DFT-r2SCAN predicts that the (010) surface of fergusonite YNbO4 (space group C2/c) (16.4 Å film) has a mean nearest-neighbor separation of 1.937 angstrom, a slab thickness between the outermost nuclei of 15.63 angstrom and a shortest nearest-neighbor distance of 1.836 angstrom.
PBE+D3(BJ) predicts that a 2D sheet of tantalum diselenide (TaSe2) (space group P63/mmc, no. 194) (1-layer slab) has a cleavage energy of 0.6 J/m².
MACE-MPA-0 (machine-learned potential) gives the (100) surface of cubic GeTe (space group Fm-3m) (12.0 Å film) (remark: doubtful: the cells may differ in a second way, such as a distortion that only some of them made, so their differences needn't come from the stated change) a surface energy γ of 0.1 J/m².
DFT (LDA) gives a 2D sheet of SnBiSbTe4 (space group R3m, no. 160) (1-layer slab) (remark: doubtful) an E_vac − E_VBM of 4.8 eV.
DFT-PBE predicts that a substitutional zirconium impurity at the hafnium site in HfTi4N5 (space group R-3m, no. 166) (1 out of 4) has a D(E) averaged from about 0.4 eV below to about 0.4 eV above EF of 0.405 states/eV per atom.
DFT-PBE predicts that a (110) slab of NiPdSi (space group F-43m, no. 216) (7.8 Å thick layer) has an electron work function of 4.8 eV.
DFT-PBE predicts that a (10-10) slab of Sc5AlN6 (space group P31m, no. 157) (5.4 Å thick layer) has a CBM depth below vacuum of 2.1 eV.
DFT-PBE gives neutral tellurium on the germanium site in hexagonal GST124 (space group R-3m, no. 166) (28-atom host supercell) a D(E) averaged from about 0.4 eV below to about 0.4 eV above EF of 0.485 states/eV per atom.
PBE+D3(BJ) predicts that Na3LiCl4 (space group Pm-3m) has a highest Γ-point phonon frequency of the simulation cell of 235.6 cm^-1.
DFT-PBEsol gives a (100) slab of Pd2InSb (space group Pmn21, no. 31) (7.9 Å thick layer) a mean nearest-neighbor separation of 2.632 angstrom, a slab thickness between the outermost nuclei of 6.306 angstrom and a shortest nearest-neighbor distance of 2.587 angstrom.
DFT-PBEsol predicts that Cd substituting for Al (site 2 of 2) in Al5GaN6 (space group P31m) (6.67% Cd) (remark: doubtful) has a total spin moment ms of the cell of 0.984 Bohr magnetons.
DFT-PBE gives a neutral C vacancy in HfTaC2 (space group R-3m) (28-atom cell) a D(E) averaged from about 0.4 eV below to about 0.4 eV above EF of 0.252 states/eV per atom.
DFT-r2SCAN predicts that a (010) slab of monoclinic technetium dioxide (4.8 Å thick layer) has an electron work function of 5.4 eV.
DFT-PBE gives a neutral missing silicon atom (site 1 of 5) in Ge3Si5 (space group Cm, no. 8) (supercell of 32 atoms, under silicon-rich conditions) (remark: doubtful: it includes the strain energy of another functional's geometry) a formation enthalpy of 3.2 eV.
DFT-r2SCAN gives In4PAs3 (space group R3m) a lattice constant a of 4.284 angstrom and a c of 41.97 angstrom.
rVV10 predicts that SnPbGe2Se3S (space group Cm) has a crystallographic density Dx of 5.807 g/cc, a mean nearest-neighbor separation of 2.640 angstrom, a lattice constant a of 9.068 angstrom, a cell parameter along the b axis of 8.146 angstrom, a c of 12.31 angstrom and a lattice angle β of the conventional cell of 111.4 degrees.